Simulation summary

Within GW (G₀W₀@PBE), Y2O2Te (yttrium oxytelluride) (space group I4/mmm, tetragonal) is found to have a computed direct band gap of 3.386 eV.
Within GW (G₀W₀@PBE), AlSb (aluminium antimonide) is found to have a computed direct band gap of 2.164 eV. In experiments on it, the smallest direct gap is 2.2 eV.
MoCr2Si6 (space group C222, orthorhombic) (under biaxial strain of -2.4% in the (001) plane) was studied in HSE06, where its computed direct band gap equals 1.339 eV.
Within LDA, ZrSi3O8 (space group P2/m, monoclinic) is found to have a computed direct band gap of 1.224 eV.